First-principles data

HSE06 run on zinc-blende indium(III) phosphide (space group F-43m), Pt_In defect, global-minimum configuration found for each charge state (remark: the spin is unsure) finished: ε(0/-1) − E_VBM at ΔV/V = -1.5% (hydrostatic) = 0.840 eV, ε(0/-1) − E_VBM at ΔV/V = +1.5% (hydrostatic) = 0.851 eV, ε(0/-1) − E_VBM at -2% (001) biaxial strain, lowest-energy orientation = 0.680 eV, ε(0/-1) − E_VBM at +2% (001) biaxial strain, lowest-energy orientation = 0.651 eV, thermodynamic transition level (0/-1) relative to the valence band maximum, uniaxial stress along [110] giving -1% strain, energetically preferred orientation = 0.779 eV, thermodynamic transition level (0/-1) relative to the valence band maximum, uniaxial stress along [110] giving +1% strain, energetically preferred orientation = 0.764 eV
r²SCAN run on single interstitial Ir atom in a-La2Hf2O7, q = 0, average of the lowest-energy sites of the cells (remark: this method missed its lab check; a learned potential made the glass) finished: nearest-neighbor distance of Ir = 1.98 Å
r2SCAN+rVV10 run on adsorption of H2 on fluorinated anatase TiO2(101) bearing 5.2 terminal and 5.2 bridging F per nm², non-dissociative adsorption, θ = 0.86 nm⁻² finished: E_def(surface) = 0.00 eV, adsorbate strain energy (distortion/interaction analysis) = 0.00 eV, interaction energy of the deformed adsorbate and surface = -0.06 eV, nonlocal vdW term of the adsorption energy = -0.04 eV, ΔZPE of adsorption = 0.04 eV, ω_max of the adsorbate (harmonic) = 4407 cm^-1
HSE06 run on Si vacancy with added H near the interface of Si4O5N2 on Si(001), distance from interface 1 into the Si: 1.0 Å (remark: one site in one model; the passivant doesn't stay bonded at the defect; this method missed its lab check) finished: isotropic part of the 29Si hyperfine tensor at the atom with the largest spin, charge state +2 = -197.5 MHz
HSE06 run on 4H-SiC (space group P63mc), As on Si's site next to a vacancy of Si, in its lowest form at each charge (remark: not checked against measurements) finished: change in defect formation energy at -1.5% volumetric strain under hydrostatic deformation, charge state -2, Fermi level at the VBM = 122 meV, change in defect formation energy at +1.5% volumetric strain under hydrostatic deformation, charge state -2, Fermi level at the VBM = -132 meV, E_form(ε_biax = -2%) − E_form(ε_biax = 0), (001) plane, q = -2, EF = EV = 46 meV, E_form(ε_biax = +2%) − E_form(ε_biax = 0), (001) plane, q = -2, EF = EV = -547 meV, change in defect formation energy at -1% strain under uniaxial stress along [100] for charge state -2, most favorable orientation, Fermi level at the VBM = -109 meV, change in defect formation energy at +1% strain under uniaxial stress along [100] for charge state -2, most favorable orientation, Fermi level at the VBM = -166 meV
ωB97X-D3(BJ) run on insertion reaction WO2Cl2 + GeH2 → WO2(GeH2Cl)Cl in the gas phase finished: 298 K reaction entropy at 1 bar = -141.9 J/(mol K), ZPE correction to ΔH_rxn = 13.5 kJ/mol
HSE06 run on indium gallium zinc oxide (InGaZnO4) (space group P2/m), Li_Zn–Al_Zn center, Ga and Zn ordered in rows, charge +1, spin 1/2, about C1 symmetry, nucleus: Zn with 4 O at 1.96 to 2.04 Å, 2.04 Å from the atom with the most spin (remark: the isotropic part lacks core polarization) finished: smallest-magnitude principal value of the ⁶⁷Zn hyperfine tensor = -12.6 MHz, ⁶⁷Zn HFC tensor eigenvalue of intermediate magnitude = -12.9 MHz, principal component of A(⁶⁷Zn) with the largest absolute value = -14.8 MHz
HISS run on zinc-blende boron nitride, N_B defect, spin magnetic moments of 1 and 0 μB in charge states -1 and -2, respectively, metastable in charge state -2 (remark: this method missed its lab check) finished: double acceptor level (−/2−) above Ev = 5.92 eV, double acceptor level (−/2−) below Ec = 0.73 eV
rev-vdW-DF2 run on Al(CH3)3* + ZrF4* → Al(CH3)3F* + ZrF3* over Al-terminated ZrAl3(110) in the D0_23 structure (remark: this method missed its lab check; the barrier may be too low, as DFT didn't follow the whole path) finished: activation barrier from reactants adsorbed at infinite separation = 1.53 eV
HSE06 ΔSCF on r2SCAN+rVV10 geometries run on fluorinated bixbyite Y2O3(111) with a bridging fluorine density of 3.1 × 10¹⁴ cm⁻², C atom (in C5H7O2; bonded to O and 2 C; one of 2 alike) of reacted acetylacetone (enol) (split into C5H7O2 (on Y) and H (on O)), θ = 0.52 nm⁻² (remark: not checked against measurements; other products may be lower; less sure, as electrons probably drifted into a level that the hole pulls down) finished: C 1s CLS relative to the C bonded to O and 2 C in gas-phase acetylacetone (Hacac), with C–O bond 1.25 Å and C–C bonds 1.43 to 1.50 Å = -0.96 eV
r2SCAN+rVV10 run on one H2 molecule on free-standing graphene with a trivacancy, dissociative chemisorption state (remark: bonds of the sheet break open; one such state, which may not be the lowest) finished: total m_spin = 2 μB
LC-ωPBE-D3(BJ)/SMD//B3LYP-D4 run on oxidative attack of peracetic acid on the Si–Ge bond of Si(OH)F2–GeH3 (a cluster mimicking SiGe) in aqueous medium, 3 additional explicit water molecules, 1 M etchant, stepwise oxidation (remark: this method missed its lab check) finished: free energy of the pre-reaction complex with respect to the isolated reactants at 25 °C = 19.7 kJ/mol, ΔG‡(TS1) vs. separated reactants (Si–O formation + H transfer, 25 °C) = 49.9 kJ/mol, Gibbs free energy change for forming the intermediate adduct from the separated reactants at 25 °C = 34.4 kJ/mol, G(TS2) − G(separated reactants) at 25 °C (TS2: Ge–O formation, Si–Ge and O–O cleavage) = 81.9 kJ/mol, ΔG(separated reactants → product complex) at 25 °C = -455.5 kJ/mol
non-spin-polarized r2SCAN+rVV10//rev-vdW-DF2 run on SiCl2* → SiCl* + Cl* on the (210) surface of HfSi (remark: the same calculation in rev-vdW-DF2 missed its lab check; these minima needn't be the lowest) finished: forward activation energy from the local minimum immediately preceding the transition state = 0.177 eV, barrier of the reverse reaction from the nearest minimum on the product side of the transition state = 0.457 eV
r²SCAN run on tungsten mononitride (WN) (space group Pm-3m), interstitial Pd diffusion finished: palladium Bader net charge in the minimum-energy state = 0.33 e, magnetic moment of Pd in the lowest-energy state = 0.24 μB, defect-induced volume change upon relaxation, lowest-energy state = 9.6 Å^3, minimum Pd-N distance in the ground state = 2.09 Å
PBEsol on rescaled r2SCAN geometries run on wolfram (W) (space group Pm-3n), S_i defect, at 1 bar S2, assuming no compound formation (remark: not checked against measurements) finished: log10 of the sulfur solubility (atoms per host atom) at 100 °C = -43.4, log10 of the sulfur solubility (atoms per host atom) at 400 °C = -26.5, log10 of the sulfur solubility (atoms per host atom) at 800 °C = -18.6
r2SCAN+rVV10 run on (100)-oriented Si0.5Ge0.5 with a 2×1 surface whose dimer atoms each carry one H, etch step (*Ge)(*Si)(*SiH)GeH + HCl(g) → (*Si)(*SiH)GeHCl + *GeH (HCl breaking the Ge-Ge back bond), initial Ge coordination: H 1.54, Si 2.40, Si 2.46, Ge 2.44 Å, 2.44 Å bond broken, cell area 1.22 nm² (remark: one random arrangement of the alloy) finished: new Ge-Cl bond length in the product = 2.19 Å, new Ge-H bond length in the product = 1.53 Å
PBE0-D3(BJ)//ωB97X-D3(BJ) run on reactant complex (RC) of the protolysis Ti(NH2)2F2(g) + NH3(g) → Ti(NH2)3F(g) + HF(g), total electron spin 0 (remark: not checked against measurements) finished: ΔH(298 K) relative to separated reactants = -48.0 kJ/mol
r²SCAN run on polar orthorhombic (Pca21) Hf0.5Zr0.5O2 with uncompensated vacancies on 3.12% of the O sites, (001) film at -2% biaxial strain, one quasi-random Hf16Zr16O62 cell, uniform polarization reversal with oxygen crossing the cation planes, through Pbcm (remark: not checked against measurements) finished: activation barrier for ferroelectric switching = 131.2 meV per formula unit, total energy change on polarization reversal with the dopant configuration frozen = 1.4 meV per formula unit, spontaneous polarization Ps (half the switched charge along c) = 65.9 μC/cm2
G0W0@ωB97X-D3(BJ)//ωB97X-D3(BJ) run on gaseous Zn(SiMe3), name: (trimethylsilyl)zinc (remark: not checked against measurements) finished: binding energy of occupied level 1, counted from the highest, with levels of like energy grouped = 6.4 eV, binding energy of occupied level 2, counted from the highest, with levels of like energy grouped = 9.2 eV, binding energy of occupied level 3, counted from the highest, with levels of like energy grouped = 10.0 eV, binding energy of occupied level 4, counted from the highest, with levels of like energy grouped = 10.9 eV, binding energy of occupied level 5, counted from the highest, with levels of like energy grouped = 13.7 eV, binding energy of occupied level 6, counted from the highest, with levels of like energy grouped = 14.4 eV
optB88-vdW//rev-vdW-DF2 run on CH2CHCHCCH2 adsorbed on Al/Cu-terminated η2-CuAl (001) (b < c < a axis convention) (remark: the same calculation in rev-vdW-DF2 missed its lab check on binding energies) finished: harmonic ΔG_ads at 200 °C, 10 Pa = -1.19 eV, harmonic ΔG_ads at 300 °C, 10 Pa = -0.89 eV, harmonic ΔG_ads at 400 °C, 10 Pa = -0.58 eV
r2SCAN on HSE06 geometries run on sapphire (aluminium oxide), Ag_Al defect, charge 0, spin 1, about C3 symmetry, nucleus: Al with 6 O at 1.86 to 1.99 Å, 2.72 Å from the atom with the most spin finished: e²qQ/h of ²⁷Al = 3.08 MHz, N↑ − N↓ in the atom's Voronoi cell = -0.004 electrons
r2SCAN on r2SCAN+rVV10 geometries run on substitutionally doped 2H-WS2 (P63/mmc, I on S, site fraction 6.25%, N_I = 2.3×10²¹ cm⁻³), layered bulk, neutral dopants in a periodic supercell, undoped r2SCAN+rVV10 lattice parameters, without SOC (remark: the same calculation in HSE06 missed its lab check) finished: calculated doping-induced change in the separation of the host-like conduction and valence band edges = -0.261 eV
HSE06 ΔSCF on r2SCAN+rVV10 geometries run on AlN(0001), with three F for every four top Al atoms, Al atom (bonded to 2 C and Cl, and to F of the surface) of intact adsorbed AlMe2Cl, coverage 1.00 per nm² (remark: its lab check passed, but had no case like this; the slab has an unscreened polarization field; the slab's own field lowers the top's lines by roughly 0.55 eV against the substrate's; at best metastable, as a reacted form is lower; a bond of the surface opens) finished: EB(Al 2p3/2) − EB(substrate Al 2p3/2) = 1.12 eV
r²SCAN run on amorphous 1:1:4 indium-gallium-zinc oxide, O atom (bonded to 1 In, 1 Ga and 2 Zn; 2.84 Å from the defect) at interstitial H (charge +1; as a hydroxyl; nearest metals Zn at 2.4 Å, Zn at 2.4 Å, Zn at 2.4 Å, Zn at 2.6 Å and In at 2.7 Å) (remark: such values missed their lab check; a learned potential made the glass; includes a lasting rearrangement of the glass) finished: oxygen-17 quadrupolar coupling C_Q = 1.97 MHz, asymmetry parameter η of the electric field gradient tensor = 0.52
HSE06 run on ferroelectric LN, Pt_i defect finished: nearest-neighbour Pt–O distance, charge state -2 = 1.92 Å
RPBE//rev-vdW-DF2 run on CH3CCH2* → CH3CCH* + H* on the Ni/Si-terminated NiSi(010) surface (lattice parameters b < a < c) finished: activation energy from the adsorbed reactant = 0.65 eV
r²SCAN run on amorphous indium gallium oxide with an atomic In:Ga ratio of 2:1, O atom (bonded to 4 In; 2.24 Å from the defect) at interstitial H (charge +1; as a hydroxyl; nearest metals In at 2.5 Å, In at 2.5 Å, In at 2.6 Å, In at 2.9 Å and Ga at 3.0 Å) (remark: such values missed their lab check; a learned potential made the glass) finished: oxygen-17 quadrupolar coupling C_Q = -2.70 MHz, asymmetry parameter η of the electric field gradient tensor = 0.89
r2SCAN+rVV10//rev-vdW-DF2 run on an adlayer of Al(CH3) on Al-terminated NiAl(100), 1.0 nm² cell (remark: not checked against measurements) finished: adsorbate formation energy averaged over the layer, 1.0 nm⁻², with chemical potentials set by Al(s), CH4(g) and H2(g) = -0.50 eV, adsorbate formation energy averaged over the layer, 2.0 nm⁻², with chemical potentials set by Al(s), CH4(g) and H2(g) = -0.47 eV, adsorbate formation energy averaged over the layer, 4.0 nm⁻², with chemical potentials set by Al(s), CH4(g) and H2(g) = -0.44 eV, adsorbate formation energy averaged over the layer, 6.0 nm⁻², with chemical potentials set by Al(s), CH4(g) and H2(g) = -0.34 eV, adsorbate formation energy averaged over the layer, 7.0 nm⁻², with chemical potentials set by Al(s), CH4(g) and H2(g) = -0.26 eV, adsorbate formation energy averaged over the layer, 8.0 nm⁻², with chemical potentials set by Al(s), CH4(g) and H2(g) = -0.18 eV
LDA on PBEsol geometries run on amorphous Ta45N30O25, melt-quenched (remark: a learned potential made the glass) finished: DOS(EF) = 0.28 states/(eV atom)
PBEsol on HSE06 geometries run on m-zirconium oxide, H_i–La_Zr center, charge +1, spin 1/2, about C1 symmetry, nucleus: O with 3 Zr at 2.15 to 2.25 Å and 1 La at 2.41 Å, 4.48 Å from the atom with the most spin (remark: a lower, rearranged state exists) finished: ¹⁷O A_iso = -2.88 MHz, electron–nuclear dipolar coupling constant T for ¹⁷O (A∥ = A_iso + 2T) = -3.96 MHz, ¹⁷O quadrupole coupling constant = 0.72 MHz, N↑ − N↓ in the atom's Voronoi cell = 0.025 electrons
r2SCAN+rVV10 on rev-vdW-DF2 geometries run on bare β-Mo2N(001), ordered monolayer of the thiol C4H10S (R-SH → RS* + ½ H2, R = butyl), 3.69 molecules per nm², 2 per cell (remark: not checked against measurements; r2SCAN+rVV10's magnetism here may be an artefact; the uncoated surface has a lower, rebuilt form) finished: SAM formation energy per molecule vs the unfunctionalized surface and gas-phase precursor (negative if exothermic) = -2.56 eV
ωB97M-V//ωB97X-D3(BJ) run on gaseous MgPh2, name: diphenylmagnesium finished: carbon 2p content of the orbital vacated by vertical electron removal = 79 %, carbon 2s content of the orbital vacated by vertical electron removal = 12 %, hydrogen 1s content of the orbital vacated by vertical electron removal = 4 %, ionized-orbital character not attributable to occupied free-atom shells (vertical ionization) = 4 %, rms radius of the orbital vacated by ionization without geometry relaxation = 2.5 Å